Computed values

Q: What does DFT-r2SCAN give for Ba2As6O11 in P1, #1?
A: The shear modulus is 18.1 GPa, the Young's modulus is 45.5 GPa, the Poisson ratio is 0.26, the density is 4.65 g/cm³, the hydrostatic bulk modulus is 26.2 GPa and the universal anisotropy index is 1.6.

Q: What does r²SCAN+rVV10 give for Ba2AuGaTe5 in Cmc2_1, #36?
A: The field gradient Vzz (Ga) is -1.93 ×10²¹ V/m², the field gradient's asymmetry (Ga) is 0.30, the quadrupole coupling size (Ga) is 7.97 MHz and the highest NQR line (Ga) is 4.04 MHz.

Q: What does DFT-r2SCAN give for HfNbNiGe2 in C2/m, #12?
A: The electrons per atom (filled shells, Hf 5d) is 3.2, the band centre from the Fermi level (filled shells, Hf 5d) is -2.92 eV, the electrons per atom (filled shells, Nb 4d) is 4.4, the band centre from the Fermi level (filled shells, Nb 4d) is -2.32 eV, the electrons per atom (filled shells, Ni 3d) is 8.9 and the band centre from the Fermi level (filled shells, Ni 3d) is -2.49 eV.

Task: estimate the DFT-r2SCAN result for NaH4F5 in I4_1/a, #88.
Answer: field gradient Vzz (Na) -0.189 ×10²¹ V/m², field gradient's asymmetry (Na) 0.00, quadrupole coupling size (Na) 0.474 MHz, highest NQR line (Na) 0.237 MHz, field gradient Vzz (H) 2.86 ×10²¹ V/m² and field gradient's asymmetry (H) 0.01

Task: estimate the DFT-r2SCAN result for BiInO3 in Pnma, #62.
Answer: field gradient Vzz (Bi) 15.5 ×10²¹ V/m², field gradient's asymmetry (Bi) 0.21, quadrupole coupling size (Bi) 158 MHz, highest NQR line (Bi) 26.3 MHz, field gradient Vzz (In) 2.74 ×10²¹ V/m² and field gradient's asymmetry (In) 0.80

Task: estimate the DFT-HSE06 result for NaCrGe2Cl8 in P-1, #2.
Answer: theoretical least direct gap 2.99 eV

Q: What does DFT-r2SCAN give for ScPtCu4 in F-43m, #216?
A: The interband ε2 (3 eV) is 13 and the interband ε2 (5 eV) is 8.0.

Task: estimate the DFT-r2SCAN result for K5AmO6 in C2/m, #12.
Answer: magnetisation 0.11 T

Task: estimate the DFT-r2SCAN result for TlPdF6 in P-1, #2.
Answer: mean Bader charge (Tl) 1.97 e, mean Bader charge (Pd) 1.67 e and mean Bader charge (F) -0.61 e

Q: What does r²SCAN+rVV10 shifted to the HSE06 gap give for FrGdMnSe3 in Cmcm, #63?
A: The onset of direct absorption at 1 per μm is 3.14 eV, the theoretical onset above band gap is 0.18 eV, the onset of direct absorption at 10 per μm is 3.44 eV, the direct absorption at 589 nm is 0.00 per μm and the efficiency of an ideal solar cell 0.5 μm thick by direct absorption is 3.2 %.

Q: What does DFT-r2SCAN give for LaTa(PO4)2(SO4) in Cc, #9?
A: The field gradient Vzz (La) is 20.8 ×10²¹ V/m², the field gradient's asymmetry (La) is 0.47, the quadrupole coupling size (La) is 104 MHz, the highest NQR line (La) is 21.7 MHz, the field gradient Vzz (Ta) is -20.5 ×10²¹ V/m² and the field gradient's asymmetry (Ta) is 0.44.

Task: estimate the DFT-r2SCAN result for Y2AgIn in Fm-3m, #225.
Answer: volume 25 Å³ per atom

Q: What does r²SCAN shifted to the HSE06 gap give for TmO(OH) in P21/m?
A: The refractive index at long wavelengths is 1.82, the electronic permittivity is 3.33, the refractive index at 589 nm is 1.85, the birefringence at long wavelengths is 0.048, the birefringence at 589 nm is 0.049 and the Abbe number is 55.

Q: What does r²SCAN+U give for AcV3(BO3)4 in R3, #146?
A: The electron density of states mass is 20 m_e, the effective density of conduction states at 300 K is 2.3e+21 per cm³, the distance to the next conduction band of its spin is 0.00 eV, the distance to the conduction bottom of the other spin is 1.18 eV, the hole mass is 15 m_e and the hole density of states mass is 13 m_e.

Task: estimate the DFT-r2SCAN result for SrAg2AuIn in Imm2.
Answer: reflectance (450 nm) 69 %, reflectance (550 nm) 73 %, reflectance (633 nm) 78 % and reflectance (650 nm) 78 %

Q: What does DFT-r2SCAN give for CoMn2Te4 in Fd-3m, #227?
A: The plasma frequency is 2.63 eV, the rms Fermi velocity is 3.96 ×10⁵ m/s, the resistivity times mean free path is 30.2 ×10⁻¹⁶ Ω m² and the spin polarisation of current is 48 %.

Task: estimate the r²SCAN+rVV10 result for Y8AuGe3Te4 in R-3m, #166.
Answer: permittivity at 633 nm (ε1) 6.5 and permittivity at 633 nm (ε2) 10

Q: What does r²SCAN+rVV10 give for Tl2IBr3 in Ibam?
A: The mean Bader basin volume (Tl) is 32.4 Å³, the mean Bader basin volume (I) is 41.0 Å³ and the mean Bader basin volume (Br) is 38.1 Å³.

Q: What does DFT-r2SCAN give for Y2Rh3CuGe4 in P-4m2, #115?
A: The bulk modulus is 139 GPa.

Q: What does r²SCAN+rVV10 give for BaAl in R-3m, #166?
A: The interband ε2 (3 eV) is 5.2 and the interband ε2 (5 eV) is 3.6.

Task: estimate the DFT-r2SCAN result for CaPdN in P4_2/mmc, #131.
Answer: interband ε2 (3 eV) 5.1 and interband ε2 (5 eV) 4.6

Q: What does r²SCAN+rVV10 give for C12H16N2O5S in P-1, #2?
A: The distance to the next valence band is 0.02 eV.

Q: What does DFT-r2SCAN give for TiNiIrZn in F-43m, #216?
A: The absorption of a small sphere in water (400 to 700 nm) is 10 μm²/μm³ and the absorption of a small sphere in water (700 to 1350 nm) is 6.0 μm²/μm³.

Q: What does DFT-r2SCAN give for SrCuGa2Al in I-4m2, #119?
A: The volume is 20 Å³ per atom.

Task: estimate the DFT-r2SCAN result for the 237Np Mössbauer spectrum of RbNp(PO4)2 in C2/m, #12.
Answer: isomer shift against NpAl2 (Np) -36 mm/s

Q: What does DFT-r2SCAN give for AcGaRuO6 in P-31c, #163?
A: The nearest neighbours (Ru–O) is 1.91 Å, the nearest neighbours (Ga–O) is 1.97 Å and the nearest neighbours (Ac–O) is 2.53 Å.

Q: What does DFT-r2SCAN give for Tl2Au4S3 in Pmmn?
A: The band centre from the valence band top (filled shells, S 3p) is -3.27 eV.

Task: estimate the DFT-r2SCAN result for Sc6AsS3 in P2_1/m, #11.
Answer: plasma frequency 1.68 eV, rms Fermi velocity 1.91 ×10⁵ m/s, resistivity times mean free path 35.4 ×10⁻¹⁶ Ω m², lowest plasma frequency 1.54 eV, highest plasma frequency 1.83 eV and resistivity times mean free path along best axis 32.8 ×10⁻¹⁶ Ω m²

Task: estimate the DFT-r2SCAN result for RbTaMoO6 in Imma, #74.
Answer: elastic constant (C11) 260 GPa, elastic constant (C12) 46.4 GPa, elastic constant (C13) 75.5 GPa, elastic constant (C22) 240 GPa, elastic constant (C23) 68.6 GPa and elastic constant (C33) 216 GPa

Q: What does r²SCAN+rVV10 shifted to the HSE06 gap give for CsMnSbS3 in Cmcm?
A: The refractive index at 589 nm (along a) is 3.12, the refractive index at 589 nm (along b) is 2.77 and the refractive index at 589 nm (along c) is 1.81.

Q: What does r²SCAN+rVV10 give for K4Si(P2S6)2 in C2/c, #15?
A: The mean Bader charge (K) is 0.85 e, the mean Bader charge (Si) is 2.65 e, the mean Bader charge (P) is 1.47 e and the mean Bader charge (S) is -0.99 e.

Q: What does DFT-r2SCAN give for Lu3Ga5O12 in Ia-3d, #230?
A: The shear modulus is 92.2 GPa, the Young's modulus is 237 GPa, the Poisson ratio is 0.28, the density is 7.85 g/cm³, the hydrostatic bulk modulus is 182 GPa and the universal anisotropy index is 0.03.